Simulation summary

r2SCAN+rVV10 run on K2Cd3GeP4 (Cm) finished: density = 4.12 g/cm³, energy above competing phases = 43 meV/atom, cohesive energy = 2.72 eV/atom, states at Fermi level = 0.11 per eV per atom